Simulation summary

Within rev-vdW-DF2, the reaction RuCl2(CO)3* → RuCl2(CO)2* + CO* on Ru/Si-terminated CsCl-type RuSi(110) precovered with 16.5 Ru per nm² (cell cross-section 0.97 nm^2) (remark: the surface itself rearranges; the program warned about an electronic state) is found to have a TS Ru···C distance (bond cleavage) of 2.66 angstrom, an absolute value of the transition-state imaginary frequency, frozen slab of 178 1/cm, a total net Bader charge of the adsorbed species in the TS geometry of -1.63 e and a ZPE(TS) − ZPE(reactant state) of -0.02 eV.
layered hexagonal (held flat) AlN with Li on 8.33% of the cation sites and Hf on 16.7% of the cation sites (stress-free, one quasi-random Al36Hf8Li4N48 cell) was studied in PBEsol (remark: not checked against measurements), where its E − E_wz equals 67.1 meV per formula unit.
Within HSE06, the (Ga_As–Cu_Ga) defect complex in ZB gallium arsenide (minimum-energy configuration at every charge state) is found to have a relaxation volume in charge state -2 with the Fermi level at the valence band maximum of 2.1 Å3, a defect relaxation volume in charge state -2 at E_F = E_CBM of -35.4 Å3, a change in formation energy per unit tensile biaxial strain in the (001) plane for charge state -2 with the Fermi level at the valence band maximum of -11 meV/%, a strain derivative of the defect formation energy for uniaxial stress along [110] (tensile strain positive), charge state -2, E_F at the VBM, minimum over defect orientations of -48 meV/% and a max ∂E_form/∂ε for [110] uniaxial stress, tension positive, maximum taken over orientations, charge state q = -2, ε_F = VBM of 37 meV/%.
a lone Fe ad-atom directly on InP(110), with no layer in between was studied in r2SCAN+rVV10 (remark: the adatom is metastable, as it's lower once it enters or rearranges the surface; it lies within the top layers, so is no ordinary adatom; functionals disagree on its spin), where its d_min(adatom–P) at the lowest-energy adsorption site equals 2.31 angstrom, its perpendicular height over the clean surface's highest atom, in the most favorable site equals -0.34 angstrom, its Bader charge at the preferred adsorption site equals 0.55 e and its absolute Hirshfeld spin moment of the adatom at its most stable site equals 3.15 μ_B.
Mo_Ge-doped rutile-type GeO2 (P42/mnm) at 2.08% Ge-site occupancy (7.5×10^20 cm^-3) (neutral dopants in a periodic supercell, undoped r2SCAN lattice parameters, without SOC) was studied in TASK on r2SCAN geometries (remark: not checked against measurements), where its theoretical centroid of the second-lowest majority-spin Mo-d-derived gap state relative to E_VBM equals 2.25 eV, its theoretical bottom of the second-lowest majority-spin Mo d level in the gap (above the valence band edge) equals 2.25 eV, its theoretical top of the second-lowest majority-spin Mo d level in the gap (above the valence band edge) equals 2.26 eV, its filling of the second majority-spin Mo d level in the gap, counted from the bottom equals 100 % and its share on Mo of the second-lowest majority-spin Mo d level in the gap equals 71 %.
Within LAK on r2SCAN geometries, the nearest metal to an H on metal at an O vacancy holding two H (charge 0) in non-crystalline In–Ga–Zn oxide with [In]:[Ga]:[Zn] = 2:1:1 (remark: such values missed their lab check; a learned potential made the glass) is found to have a mean absolute ⁶⁷Zn quadrupolar coupling constant C_Q over 4 sites where that atom is Zn of 22.9 MHz, a smallest absolute ⁶⁷Zn NQCC (C_Q) of 4 sites with Zn in that position of 18.3 MHz, a maximum magnitude of the ⁶⁷Zn quadrupolar coupling constant C_Q over 4 sites where that atom is Zn of 32.0 MHz and a standard deviation (1σ) of the magnitude of the ⁶⁷Zn quadrupolar coupling constant C_Q over 4 Zn sites of 6.2 MHz.
Within r2SCAN+rVV10, the Al_n cluster (n = 6) on silylated α-cristobalite SiO2(101) (OSiMe3 coverage 2.4 nm⁻², OH coverage 2.4 nm⁻²) (most stable three-dimensional or standing geometry) (remark: may include a change of the surface itself; an atom lies within the surface) is found to have a shortest Al-Al bond length in the cluster of 2.49 angstrom, a shortest distance to a surface O atom of 1.96 angstrom, a net spin magnetisation of the cluster by Hirshfeld partitioning of 0.0 μ_B and a cluster–support adhesion energy, E_adh (gas-phase cluster fixed in the adsorbed geometry as reference, positive for binding) of 0.93 eV.
Within r2SCAN+rVV10//rev-vdW-DF2, the dissociation of adsorbed HCOOH into adsorbed HCOO and H on Ir(111) with 1.9 preadsorbed Cp ligands per nm² (cell cross-section 1.61 nm^2) (remark: the same calculation in rev-vdW-DF2 missed its lab check on clean surfaces' barriers; the layer has a lower arrangement that the search missed; any barrier to entering the layer is left out) is found to have an E_TS relative to the gas-phase reactant of -0.64 eV.
Within PBEsol, the Br_i defect in alpha-quartz germanium dioxide (lowest-energy structure on the migration pathway) (remark: a rival form or path lies close; not checked against measurements) is found to have a relaxation volume in charge state -1 with the Fermi level at the valence band maximum of 42.2 Å3 and a defect relaxation volume in charge state -1 at E_F = E_CBM of 37.2 Å3.
Within PBEsol on HSE06 geometries, an O vacancy with 2 N in place of 2 O beside it (charge +2; 1.1 Å into the amorphous InGaZnO4 from the interface; nearest its centre are In at 1.8 Å, N at 2.4 Å and N at 2.4 Å) in a stack of amorphous SiO2 on amorphous InGaZnO4 (remark: atoms' shifts narrowly missed their lab check; one small model of the interface; includes a wider rearrangement of the stack; an unsure alignment) is found to have an O 1s ΔBE due to the defect (initial state, single atom, r = 5.1 Å from the defect centre) of -0.04 eV.
Within transition-state theory on PBEsol with r2SCAN+rVV10's prefactor, an isolated W adatom at the B-type step (triangular microfacet) on Cu(111) (remark: the same calculation in r2SCAN+rVV10 missed its lab check on barriers; the adatom is metastable, as it's lower once it enters or rearranges the surface; functionals disagree on its spin) is found to have a Γ_hop per path for step descent at 25 °C of 0.0013 s⁻¹, a Γ_hop per path for step descent at 100 °C of 1.4 s⁻¹, a Γ_hop per path for step descent at 250 °C of 3900 s⁻¹ and a Γ_hop per path for step descent at 400 °C of 320000 s⁻¹.
Within r2SCAN, Si grain-boundary diffusion in fcc Al along the Σ5 (210)[001] symmetric tilt boundary (remark: this method missed its lab check) is found to have a relative energy of substitutional Si, referenced to the most stable Si state there of 0.00 eV, an energy of the Si–vacancy complex on Al sites above the most stable Si configuration there of 0.42 eV and a ΔE of the Si interstitial or interstitialcy vs. the most stable Si configuration there of 0.03 eV.
Within BEEF-vdW on rev-vdW-DF2 geometries, an ordered monolayer of the amine C18H39N (R-NH2 → RNH2*, R = octadecyl) on bare tetragonal SrTiO3(001), TiO2-ended (3.3 molecules per nm², 1 per cell) (remark: not checked against measurements) is found to have a ΔE_rxn per molecule (vs uncoated surface + gas, negative if favourable) of -2.12 eV.
Within optB86b-vdW on r2SCAN geometries, Li in solid solution in dinickel silicide (Ni2Si) (Pnma, no. 62) (Δμ_i ≤ 0 and vacancy E_f ≥ 0 as the only bounds on the rich limits, no limits from other compounds) (remark: the same calculation in r2SCAN missed its lab check) is found to have a Q (V_Ni mechanism, equilibrium, Ni-rich, from the most stable site) of 3.48 eV and an equilibrium activation energy for diffusion by the Ni vacancy mechanism, relative to its most stable site (Si-rich limit) of 1.56 eV.
Within LAK on r2SCAN geometries, an O atom (neighbours Ga at 1.90 Å (which has 4 O), Zn at 1.91 Å (4 O), In at 2.08 Å (5 O); 3.68 Å from the defect) at interstitial H (charge -1; as H on metal; nearest metals Zn at 1.7 Å, Ga at 1.8 Å, In at 2.6 Å, Ga at 3.0 Å and Zn at 3.0 Å) in non-crystalline In–Ga–Zn oxide with [In]:[Ga]:[Zn] = 2:1:3 (remark: such values missed their lab check; a learned potential made the glass; usually not the lowest form at this charge) is found to have a ¹⁷O NMR quadrupolar coupling parameter C_Q of 3.98 MHz and an EFG tensor asymmetry of 0.10.
A Si atom (bonded to 1 O at 1.67 Å, 1 Si at 2.38 Å and 1 Ge at 2.43 Å; 1.4 Å from the defect's centre; 0.6 Å into the Si0.5Ge0.5 from the interface) at an O vacancy (charge 0; 0.2 Å into the Si0.5Ge0.5 from the interface) in a stack of SiO2 on Si0.5Ge0.5(001) strained to Si was studied in HSE06 ΔSCF (remark: atoms' shifts narrowly missed their lab check; one small model of the interface; the alloy is an ordered stand-in; the frozen core made Si's shifts 12% too large in test molecules), where its Si 2p core-level shift relative to the same atom in the defect-free structure equals -0.66 eV.
The Pt_i defect in zinc-blende boron phosphide was studied in HSE06, where its nearest-neighbour distance d_NN of Pt (neighbour: B), charge +2 equals 1.93 angstrom, its nearest-neighbour distance d_NN of Pt (neighbour: B), charge +1 equals 1.99 angstrom and its nearest-neighbour distance d_NN of Pt (neighbour: B), charge 0 equals 2.01 angstrom.
An In atom (bonded to 6 O; 3.76 Å from the defect) at interstitial H (charge +1; as a hydroxyl; nearest metals Ga at 2.5 Å, In at 2.7 Å, In at 2.7 Å, Ga at 2.8 Å and In at 3.1 Å) in a-InGaO (In:Ga = 1:1) was studied in HSE06 on r2SCAN geometries (remark: such values missed their lab check, which had only other elements; a learned potential made the glass), where its quadrupole coupling constant C_Q of ¹¹⁵In equals 302 MHz.
A defect pair of vanadium on the Si site and As on the Si site in 4H-silicon carbide (4H polytype, charge +1, spin 1/2, on the hexagonal site of Si and the quasi-cubic site of Si, about Cs symmetry, nucleus: C with 3 Si at 1.86 to 1.89 Å and 1 V at 1.94 Å, 1.94 Å from the atom with the most spin, mean of 2 alike) was studied in r2SCAN on HSE06 geometries, where its Voronoi spin population of the atom equals -0.021 electrons.
An O atom (in a molecule with no bond to the surface; bonded to C and Ir; one of 6 alike) of intact adsorbed Ir(acac)3 on hydroxylated α-Al2O3(0001) (15.3 bridging OH/nm²) (coverage 0.73 × 10¹⁴ cm⁻²) was studied in r2SCAN ΔSCF on r2SCAN+rVV10 geometries (remark: not checked against measurements), where its core-level O 1s binding-energy shift (relative to O bonded to C and Ir in gaseous Ir(acac)3) equals -0.44 eV, its initial-state part of the O 1s shift (relative to O bonded to C and Ir in gaseous Ir(acac)3) equals 0.10 eV and its final-state (screening) part of the O 1s shift (relative to O bonded to C and Ir in gaseous Ir(acac)3) equals -0.54 eV.
Within PBEsol on HSE06 geometries, the Ti_Ga defect in cubic gallium phosphide (charge -1, spin 1, about Td symmetry, nucleus: Ti with 4 P at 2.45 Å, part of the defect and with the most spin) (remark: transition-metal guests' couplings missed their lab check; the orbital term is left out, and may be large) is found to have a dipolar hyperfine constant T for ⁴⁷Ti (A∥ = a_iso + 2T) of 0.00 MHz.
Within harmonic transition-state theory on RPBE//rev-vdW-DF2, the reaction Rh(acac)(cod)* → Rh(acac)* + cod* on Rh(111) precovered with 0.6 acac per nm² (1.57 nm² cell, acac: acetylacetonate, cod: 1,5-cyclooctadiene) (remark: DFT didn't follow the whole path; may be too fast, as any rise to the separated fragments isn't counted) is found to have a log10 of the reactive uptake coefficient at 300 °C, excluding site blocking by the layer of -26.5.
The etch step H(g) → H (on the site's neighbour Si), with none of the surface's bonds parted (the first reaction of H• near the Si-Si back bond of (*Si)2SiCl2; once the site has reacted with 1 Cl2) on Si0.5Ge0.5(100)(2×1) with two Cl per dimer (one on each atom) (near the site: one Si that starts bonded to Si at 2.33, Si at 2.35, Si at 2.35 and Ge at 2.41 Å, 1.22 nm² cell) was studied in r2SCAN+rVV10 (remark: includes the strain of a crowded layer; one random arrangement of the alloy; the saddle may be that of another motion; so low a frequency is only rough), where its lower-bound value of the transition structure's imaginary frequency equals 195 1/cm.
Within r2SCAN ΔSCF on r2SCAN+rVV10 geometries, a surface O atom (bonded to H and 2 Zn; accepting an H bond from O; 0.2 Å above the adsorbate-free surface's top heavy atom; one of 2 alike) beside reacted AlCl3 (split into AlCl2 (on O and Zn) and Cl (on Zn)) on hydroxylated wurtzite ZnO(0001) surface with 5.6 OH per nm² in bridge sites (coverage 0.92 × 10¹⁴ cm⁻²) (remark: its lab check passed, but had no case like this; the slab has an unscreened polarization field; other products may be lower) is found to have a final-state relaxation term in BE(O 1s) − BE(substrate O 1s) of 1.05 eV.
The Ag_Ta defect in ferroelectric lithium tantalate (R3c, no. 161) (μ_i = μ_i(pure element) for every species) was studied in HSE06 (remark: a hybrid suits this metal reservoir poorly; not checked against measurements), where its midgap formation energy equals 12.44 eV, its thermodynamically stable charge state at E_F = E_VBM + E_g/2 equals -3 e, its formation energy in the +4 charge state with the Fermi level at the valence band maximum equals 9.99 eV, its formation energy in the +3 charge state with the Fermi level at the valence band maximum equals 10.93 eV, its formation energy in the 0 charge state with the Fermi level at the valence band maximum equals 14.64 eV and its formation energy in the -1 charge state with the Fermi level at the valence band maximum equals 16.27 eV.
Within PBEsol ΔSCF on r2SCAN geometries, the (S_Si–Pt_Si) defect complex in c-silicon (charge -2, atom: S with 2 Si at 2.10 to 2.11 Å, part of the defect) (remark: such values missed their lab check, which had only other elements; one k-point can split like atoms by about 0.3 eV; less sure, as charge may have moved towards the hole) is found to have a S 2p BE shift referenced to the sulfur-on-silicon defect with charge 0 of -1.66 eV.
Sc in place of one Cu atom 1.0 Å below the Al-terminated θ-CuAl2(001) surface (Sc relaxes off the site) was studied in rev-vdW-DF2 (remark: a whole plane shifted sideways, so it may depend on the slab's size), where its Sc height above the topmost atoms of the clean surface equals -0.51 angstrom, its off-site relaxation distance of scandium equals 0.86 angstrom, its distance from the scandium atom to its nearest aluminum neighbor equals 2.80 angstrom, its distance from the scandium atom to its nearest copper neighbor equals 2.95 angstrom, its Bader effective charge of Sc equals 1.18 e and its Δr_max (host atoms) equals 1.41 angstrom.
the cleavage of the Si–Si bond in the Si cluster model SiH2(SiH3)-SiH3 by HF in water (1 extra explicit H2O, 1 M etchant, associative mechanism) was studied in ωB97M-V/C-PCM//B3LYP-D4 (remark: this method missed its lab check), where its G(reactant complex) − G(separated reactants) at 25 °C equals 28.5 kJ/mol, its first transition-state free energy with respect to infinitely separated reactants (silicon–fluorine bond formation and hydrogen transfer, 25 °C) equals 176.1 kJ/mol, its G(TS2) − G(separated reactants) for Si–Si cleavage with H transfer at 25 °C equals 175.4 kJ/mol and its Gibbs free energy change from the separated reactants to the product complex at 25 °C equals -57.5 kJ/mol.
H3PO4-mediated Ga–O bond scission in the Ga2O3 model cluster GaF2(H2O)-OGa(OH)2(H2O) in water (pathway with the entering group first bound to the metal, at 1 M etchant with 3 more explicit waters) was studied in ωB97M-V/SMD//B3LYP-D4 (remark: this method missed its lab check; includes the metal's uptake of water; the metal may hold too few waters; forms with a further bridge, which can be much lower, were left out), where its electronic energy of the pre-reaction complex with respect to the separated reactants equals -127.8 kJ/mol, its electronic energy ΔE of the first TS (formation of the gallium-oxygen bond) with the isolated reactants as zero equals -105.1 kJ/mol, its E_el(intermediate) − E_el(separated reactants) with the bond intact and a new non-H2O ligand on the metal equals -141.5 kJ/mol, its electronic energy of TS2 (Ga-O bond cleavage) relative to the separated reactants equals -111.9 kJ/mol and its electronic energy of the product complex relative to the isolated reactants equals -127.1 kJ/mol.
the gas-phase silylation Ir(hfac)(CO)2 + SiH4 → Ir(SiH3)(CO)2 + Hhfac (Hhfac: hexafluoroacetylacetone (enol), hfac: hexafluoroacetylacetonate) was studied in ωB97X-D3(BJ), where its singlet TS entropy with respect to the isolated reactants (step 2 of 2, 298 K, 1 bar) equals -131.9 J/(mol K) and its ZPE contribution to ΔH‡ referenced to infinitely separated reactants (singlet channel, step 2 of 2) equals -1.9 kJ/mol.
Within r2SCAN, an O vacancy near the interface of Al2O3 on cation-terminated In0.5Ga0.5As(001) (0.1 Å into the In0.5Ga0.5As from interface 1, the upper cation-terminated (001) face of In0.5Ga0.5As against Al2O3) (remark: one site in one model; one charge is only metastable; the same calculation in HSE06 missed its lab check) is found to have a Fermi level position above the In0.5Ga0.5As VBM where the stable charge state changes between +2 and 0 of -0.49 eV, a Fermi level position above the In0.5Ga0.5As VBM where the stable charge state changes between 0 and -1 of 2.59 eV, a Fermi level position above the In0.5Ga0.5As VBM where the stable charge state changes between 0 and -2 of 1.76 eV and a Fermi level position above the In0.5Ga0.5As VBM where the stable charge state changes between -1 and -2 of 0.94 eV.
Within r2SCAN, a Si dangling bond (backed by three C) with added NH2 near the interface of SiO2 on the polar faces of 4H-SiC (model 3) (0.7 Å inside 4H-SiC from interface 1, SiO2/4H-SiC on the (0001) Si face) (remark: one site in one model; the site was built around H, so may be tight; a lower structure may be missing; its depth differs with its charge; not checked against measurements) is found to have a passivation reaction energy (negative if exothermic) exchanging atoms with N2 molecules and H2 molecules (Fermi level at mid-gap of 4H-SiC) of -3.00 eV and an energy of passivation by NH3 with release of 1/2 H2 (exothermic if negative), Fermi level at mid-gap of 4H-SiC of -2.01 eV.